With r2SCAN+U shifted to the HSE06 gap, we obtain for SrNiF<sub>4</sub> in P2<sub>1</sub>/c a 589 nm index of refraction with vibration direction approximately normal to (100) of 1.50, a n (E ∥ b, λ = 589 nm) of 1.52 and a principal index of refraction at λ = 589 nm with vibration direction 3° from c of 1.52.